Simulation summary

When the reaction Sn-O-H* + Zr(NMe2)4 → Sn-O-Zr(NMe2)3* + HNMe2 (next cycle's ligand exchange; following O-H* + SnCl4 → O-SnCl3* + HCl and then O-SnCl3* + H2O → O-SnCl2(OH)* + HCl and then O-SnCl2(OH)* + H2O → O-SnCl(OH)2* + HCl and then O-SnCl(OH)2* + H2O → O-Sn(OH)3* + HCl; the grafted Sn is bonded to one O and one OH of the surface) on α-cristobalite SiO₂(101) with a single-silanol density of 4.9 nm⁻² (1.63 nm² surface cell) is calculated with rev-vdW-DF2//r2SCAN+rVV10 (remark: not checked against measurements; the starting surface has a lower form), the adsorption energy before reaction (negative if bound) is -2.37 eV, the reaction energy (from the separated reactants to the separated products) is -1.83 eV, the reaction energy (from the separated reactants to the adsorbed products, before desorption) is -3.02 eV and the desorption energy of the gaseous product is 1.19 eV.

When a Zn atom (bonded to 4 O at 1.92 to 2.07 Å) in amorphous indium zinc oxide with an atomic In:Zn ratio of 1:2 (defect-free, melt-quenched sample 5) is calculated with HSE06 on r2SCAN geometries (remark: such values missed their lab check; a learned potential made the glass), the quadrupole coupling C_Q of ⁶⁷Zn is 21.6 MHz.

We ran HSE06 on r2SCAN geometries on a Ga atom (bonded to 5 O; 3.68 Å from the defect) at an O vacancy (charge +2; the missing O was bonded to 3 Ga; nearest metals Ga at 2.1 Å, Ga at 2.4 Å, Ga at 2.5 Å, In at 3.2 Å and Ga at 3.3 Å) in amorphous indium gallium oxide with an atomic In:Ga ratio of 1:2 (remark: such values missed their lab check; a learned potential made the glass) and found that its quadrupole coupling C_Q of ⁷¹Ga is -19.6 MHz.

We ran TASK on an interstitial H defect in the near-interface region of an amorphous SiO₂/monolayer MoS₂ stack (interface 2, 0.4 Å deep in monolayer MoS₂, binds 1 O when in charge state +1 and 1 S when in charge state -1) (remark: one site in one model; its depth differs with its charge; the same calculation in HSE06 missed its lab check) and found that its transition level above valence band of monolayer MoS2 (+1/0) is 1.16 eV.

We ran r2SCAN + T-matrix on H on the O site (H(O)) in rutile SnO₂ (in the q = +1 charge state) (remark: not checked against measurements; the defect's scattering is probably a little low; a charged defect's resonance can depend on the cell's size; rough, as a distortion around the defect is nearly unstable) and found that its lowest resonant phonon-scattering frequency (sharp or broad, from the scattering phase shifts) is 2.1 THz.

We ran PBEsol on r2SCAN+rVV10 geometries on an orthorhombic (Pca2_1) Hf₀.₅Zr₀.₅O₂(001) ferroelectric capacitor with Mo(110) electrodes at zero bias (8 cation planes thick, ordered alloy, bcc Mo strained to fit the film, abrupt single-domain model, polarization counted from cubic fluorite, with Nb in place of the metal of the electrode's first plane at its top interface, at the bottom electrode) (remark: the same calculation in r2SCAN+rVV10 missed its lab check; includes any change in the interface's bonding) and found that its change in the electron barrier on polarization switching (pointing away from the electrode minus toward it) is -0.07 eV.

When Zr on Sc's site next to Zr on Sc's site in cubic Sc2O3 (Ia-3) (in its lowest form at each charge) is calculated with DD-r2SCAN (remark: the pair may not be bound; not checked against measurements), the lowest principal value of the elastic dipole (positive if it expands the crystal) (charge +2, Fermi level at the valence band top) is 4.8 eV, the middle principal value of the elastic dipole (positive if it expands the crystal) (charge +2, Fermi level at the valence band top) is 5.0 eV and the highest principal value of the elastic dipole (positive if it expands the crystal) (charge +2, Fermi level at the valence band top) is 5.4 eV.

We ran DD-PBE0 on HSE06 geometries on Co on the Al site (Co(Al)) in wurtzite AlN (P6₃mc) (charge -2, spin 1, about C1 symmetry, nucleus: Al with 4 N at 1.88 to 1.89 Å, 5.02 Å from the atom with the most spin) and found that its quadrupole coupling eQVzz/h of ²⁷Al is -0.41 MHz and its net spin on the atom (in its Voronoi cell) is 0.002 electrons.

When the reaction Si-H + NH3 → Si-NH2 + H2 of one molecule with one Si-H bond in Si₅₂N₅₆H₁₆ supercell representing Si-rich amorphous SiN:H with 13 at% H (3 typical bonds, averaged) is calculated with rev-vdW-DF2 on r2SCAN+rVV10 geometries (remark: the same calculation in r2SCAN+rVV10 missed its lab check on reaction energies; the glass is a bond-switching model), the reaction energy (from the free gas and the empty glass, with the by-product removed to the gas, negative if favourable) is -0.33 eV.

We ran DFT-HSE06 on Nb on the Hf site next to a native O interstitial (Nb(Hf)–Oᵢ) in m-HfO₂ (charge 0, spin 1/2, about C1 symmetry, nucleus: O with 2 O at 2.03 to 2.28 Å and 3 Hf at 2.11 to 2.35 Å, part of the defect and with the most spin) (remark: this charge is never the stable one) and found that its net p spin on the atom (in its PAW sphere) is 0.510 electrons.

When Mg on the Zn site next to a vacancy on the Zn sublattice (Mg(Zn)–V(Zn)) in InGaZnO₄ (P2/m) (ordered cation arrangement, net magnetization 1 μB (q = +1), 0 μB (q = 0)) is calculated with HSE06 + one-dimensional multiphonon theory (remark: one charge is never the lowest (negative U); near or past the s-wave limit, so it only shows fast capture; such values missed their lab check badly, and real capture can be far faster), the direct multiphonon capture cross-section at 300 K (hole capture at charge 0) is 4.2e-14 cm², the direct multiphonon capture cross-section at 150 K (hole capture at charge 0) is 6.7e-14 cm², the direct multiphonon capture cross-section at 450 K (hole capture at charge 0) is 3e-14 cm², the direct multiphonon capture coefficient at 300 K (hole capture at charge 0) is 3.4e-07 cm³/s and the activation energy of the capture cross-section near 300 K (hole capture at charge 0) is -0.02 eV.

We ran LAK on r2SCAN geometries on an O atom (bonded to 3 Ga; 2.70 Å from the defect) at interstitial H (charge -1; as H on metal; nearest metals Ga at 1.5 Å, Zn at 2.0 Å, Ga at 3.0 Å, Ga at 3.3 Å and Ga at 3.3 Å) in amorphous gallium zinc oxide with an atomic Ga:Zn ratio of 5:1 (remark: such values missed their lab check; a learned potential made the glass; usually not the lowest form at this charge; includes a lasting rearrangement of the glass) and found that its quadrupole coupling C_Q of ¹⁷O is 6.27 MHz.

When a surface Zr atom (bonded to 6 O, and to F of the adsorbate; 1.1 Å below the adsorbate-free surface's top heavy atom; one of 2 alike) beside intact adsorbed hexafluorobutadiene on bare monoclinic ZrO2(-111) (coverage 0.75 per nm²) is calculated with HSE06 ΔSCF on r2SCAN+rVV10 geometries (remark: its lab check passed, but had no case like this; at best metastable, as a reacted form is lower; less sure for a transition metal in a compound), the core-level Zr 3d5/2 binding-energy shift (relative to the substrate's own line) is 0.17 eV.

When the etch step SF6(g) → 2 F (each on 2 Ru) + SF4 (on 1 Ru), where the SF4 is held only through its F, with no bond from its S to the surface (SF6 breaking its S-F bond) on Ru (101̄0) surface, no adsorbates (surface unit cell of 0.92 nm²) is calculated with r2SCAN+rVV10 (remark: r2SCAN+rVV10's magnetism here may be an artefact), the zero-point correction to the transition-state energy (relative to the separated reactants) is -0.11 eV and the zero-point correction to the reaction energy (from the separated reactants to the product) is -0.16 eV.

We ran dielectric-dependent range-separated hybrid r2SCAN on the C_Te/V_Te complex (vacancy on the opposite side of the layer) in free-standing monolayer 2H-MoTe₂ and found that its most stable charge with Fermi level in mid gap is 0.00 e, its highest stable charge is 1 e and its lowest stable charge is -1 e.

We ran rev-vdW-DF2 with spin-orbit coupling on a H-phase MoTe₂ monolayer supported on a polar α-In₂Se₃-like Ga₂Te₃ monolayer (2×2 on √3×√3 cells, rotated by 30°, the polar layer strained to fit, the polar layer's dipole towards H-MoTe2, which lies on its fourfold side) (remark: not checked against measurements; rough, as the gap is nearly or fully closed) and found that its valence band offset (H-MoTe2's edge minus the polar layer's) is -0.603 eV, its valence band edge of H-MoTe2 relative to the vacuum below the polar layer is -5.631 eV, its conduction band offset (H-MoTe2's edge minus the polar layer's) is 0.437 eV and its conduction band edge of H-MoTe2 relative to the vacuum below the polar layer is -4.616 eV.

When an O atom (bonded to 1 In and 2 Ga; 3.38 Å from the defect) at an O vacancy (charge 0; the missing O was bonded to 2 Ga and 1 Zn; nearest metals Ga at 1.5 Å, Ga at 1.6 Å, Zn at 2.7 Å, Ga at 3.0 Å and Ga at 3.5 Å) in amorphous In-Ga-Zn-O (In:Ga:Zn = 1:4:1) is calculated with LAK on r2SCAN geometries (remark: such values missed their lab check; a learned potential made the glass), the quadrupole coupling C_Q of ¹⁷O is 5.20 MHz.

We ran HISS on the F dopant at the O site of amorphous In-Ga-O with cation ratio In:Ga = 3:1 (remark: a learned potential made the glass; not checked against measurements; a lower hop is often missed; one hop doesn't show how mobile it is) and found that its standard deviation over sites of the lowest single-hop barrier (charge +1, F moves to another place) is 0.54 eV.

We ran RPBE on a Hf adatom on W(110) (remark: the same calculation in r2SCAN+rVV10 missed its lab check on metal adatoms) and found that its adsorption energy from the free atom (negative if bound) is -5.883 eV.

When Mg on the Si site next to O on the C site (Mg(Si)–O(C)) in 4H-SiC (4H polytype, charge -1, spin 1/2, on the hexagonal site of C and the quasi-cubic site of Si, about Cs symmetry, nucleus: C with 4 Si at 1.88 to 1.90 Å, 4.45 Å from the atom with the most spin) is calculated with DFT-HSE06, the principal ¹³C hyperfine value (smallest in size) is 26.2 MHz, the principal ¹³C hyperfine value (middle in size) is 26.3 MHz, the principal ¹³C hyperfine value (largest in size) is 32.1 MHz and the core-polarization part of the isotropic ¹³C hyperfine coupling is -1.52 MHz.

When the reaction Si-O + HBr → Si-Br + H-O of one molecule with one Si-O bond in hydrogen-free a-SiOC containing 9 at.% carbon (Si₄₂C₁₀O₆₄ cell) (at one Si–O–Si linkage of 125°, 1.68 Å breaking bond selected for a low-energy saddle point, target Si bonded to 3 O and 1 C, leaving O to 2 Si) is calculated with r2SCAN on r2SCAN+rVV10 geometries (remark: barely checked against measurements; the glass is a bond-switching model; probably about 0.2 eV too low, to judge by coupled cluster on molecules), the transition-state energy (relative to the free gas and the empty glass) is 0.44 eV and the activation barrier (from the molecule's lowest state beside the bond) is 0.63 eV.

When interstitial I (Iᵢ) in Ni (Fm3̄m) (spin-polarized FM, ground-state site, I referenced to HI with H₂ released) is calculated with r2SCAN on rescaled RPBE geometries (remark: not checked against measurements; the lowest interstitial has a host atom off its site, which may take a high barrier to reach; in the undisturbed crystal it would dissolve less, bind to vacancies more strongly and perhaps move faster; the small cell strains the interstitial, raising its energy; this functional tends to overestimate metals' moments), the solution energy (without zero-point energy) is 7.83 eV and the solution energy (with zero-point energy from RPBE) is 7.85 eV.

We ran r2SCAN+rVV10 on hydroxylated α-Al2O3(1-102), with 4.1 terminal OH and 4.1 bridging OH per nm², after replacing 5.8 OH per nm² by F (surface unit cell of 1.22 nm²) (remark: a rebuilt layer, which a real surface needn't reach; the starting surface has a lower form) and found that its mean Bader charge before the modification (lifted surface Al bonded to 3 F of the added atoms) is 2.60 e and its mean Bader charge after the modification (lifted surface Al bonded to 3 F of the added atoms) is 2.61 e.

We ran DFT-HSE06 on an O vacancy with added 2 H near the interface of amorphous Al2O3 on amorphous SiO2 (0.5 Å into the amorphous SiO2 from interface 1) (remark: one site in one model; one charge is only metastable; includes a wider rearrangement of the stack; this method missed its lab check) and found that its transition level above valence band of amorphous Al2O3 (0/-1) is 5.73 eV.